With DFT (r2SCAN), we obtain for V2AlFe5 [C222] (remark: doubtful) a net moment of 1.01 μB/atom.

Calculations on 1T-platinum diselenide with r2SCAN+D3(BJ) (remark: doubtful: the average over energy may be far from the value at the Fermi level itself, and can even change the other way) yield a density of states within about 0.4 eV of the Fermi level of 0.202 states/eV per atom.

With hybrid DFT (HSE06), we obtain for the neutral point defect Vac_{Al} in Zr3Rh2AuAl3 [P-62m, no. 189] (27-atom supercell) a density of states within about 0.4 eV of the Fermi level of 0.327 states/eV per atom.

With r2SCAN+SOC, we obtain for the (001) surface of Ti3MoC3 [Cmcm] (4.3 Å film) (remark: doubtful: it includes the strain energy of another functional's geometry) a surface energy of 1.86 J/m2.

With r2SCAN+rVV10, we obtain for a (100) slab of InAu2Sb [Pmmn, no. 59] (4.4 Å thick layer) (remark: doubtful: it includes the strain energy of another functional's geometry) a surface energy of 0.80 J/m2.

Calculations on a (110) slab of Sc2PdAg [P4/mmm, no. 123] (9.4 Å thick layer) with hybrid DFT (HSE06) yield a density of states within about 0.2 eV of the Fermi level of 0.615 states/eV per atom.

With BEEF-vdW, we obtain for the (100) surface of ScCo4Sb2 [P42/mnm] (7.3 Å film) a work function of 4.65 eV.

With r2SCAN+D3(BJ), we obtain for C2BiO3 [C2/m, no. 12] a lattice constant a of 9.710 Å, a lattice constant b of 7.911 Å and a lattice constant c of 4.311 Å.

With HSE12s, we obtain for a (110) slab of Mn2Ta2O7 [C2/m, no. 12] (10.5 Å thick layer) (remark: not the ground state) a largest spin moment on one atom of 4.626 μB.

With optPBE-vdW, we obtain for a (010) slab of Ga2SSe2 [Cm, no. 8] (7.5 Å thick layer) an ionization energy of 6.15 eV.

Calculations on KMnCl3 [I4/mcm] with DFT (PBEsol) yield a largest spin moment on one atom of 4.303 μB. Experiment gives KMnCl3 (α, Pnma) an ordered moment of 4.6 μB (for Mn).

With DFT (PBEsol), we obtain for the point defect Ag_{Mg} (site 1 of 3) in Mg3SeTe2 [Cc, no. 9] (sublattice concentration 1/18) a computed widest gap near the Fermi level of 1.909 eV and a computed gap between filled and empty levels of 0.000 eV.

With DFT (r2SCAN), we obtain for a (100) slab of CaPdNiP2 [I-4m2, no. 119] (4.0 Å thick layer) a mean distance to the nearest neighbour of 2.364 Å, a distance between the film's outermost nuclei of 2.458 Å and a shortest distance between two atoms of 2.236 Å.

With DFT (PBEsol), we obtain for Co4Ni [Immm, no. 71] a lattice constant a of 2.443 Å, a lattice constant b of 3.485 Å, a lattice constant c of 12.22 Å, a density of 9.399 g/cm³, a mean distance to the nearest neighbour of 2.432 Å and a shortest distance between two atoms of 2.430 Å.

Calculations on Mg2Hf2Pt4Sb3As [C2] with DFT (r2SCAN) yield a mean distance from Sb to its 10 nearest neighbours of 2.980 Å and a mean distance from As to its 10 nearest neighbours of 2.955 Å.

Calculations on the (110) surface of Ge5Te6 [C2/m] (11.6 Å film) with DFT (r2SCAN) (remark: doubtful: the cells may differ in a second way, such as a distortion that only some of them made, so their differences needn't come from the stated change) yield a computed band gap of 0.29 eV.

Calculations on the point defect Al_{Ge} (next to 4 Sn) in SnGe2 [I-4m2, no. 119] (sublattice concentration 1/20) with hybrid DFT (HSE06) yield a density of states within about 0.4 eV of the Fermi level of 0.139 states/eV per atom.

Calculations on an isolated sheet of SnAsTe3 [R3m, no. 160] (3 layers thick) with vdW-DF2 yield a density of states within about 0.2 eV of the Fermi level of 0.490 states/eV per atom.

With PET-OMat-S (machine-learned potential), we obtain for Co5Ni [P-62m, no. 189] an energy of formation of -0.01 eV/atom.

Calculations on a (100) slab of WPd2 [Immm, no. 71] (5.5 Å thick layer) with hybrid DFT (HSE06) (remark: doubtful: it includes the strain energy of another functional's geometry) yield a surface energy of 2.15 J/m2.

With r2SCAN+rVV10, we obtain for Hf4IrAs [P4/mcc, no. 124] a density of states within about 0.4 eV of the Fermi level of 0.761 states/eV per atom.

With DFT (r2SCAN), we obtain for a neutral Pt vacancy (site 4 of 4) in YSc2Pt9 [P4/mmm] (24-atom cell) a density of states within about 0.4 eV of the Fermi level of 0.593 states/eV per atom.

With DFT (PBEsol), we obtain for the neutral point defect Vac_{In} in Mg6RhIn2 [P31m, no. 157] (54-atom supercell, elemental reference states) a defect formation energy of 1.10 eV.

Calculations on the point defect Pt_{Ni} (site 2 of 5) in Co2PdNi5 [R3m, no. 160] (5% Pt-doped) with DFT (PBEsol) yield a density of states within about 0.4 eV of the Fermi level of 1.325 states/eV per atom, a spin polarisation near the Fermi level of -62.78 %, a net spin moment of the cell of 27.01 μB and a largest spin moment on one atom of 1.782 μB.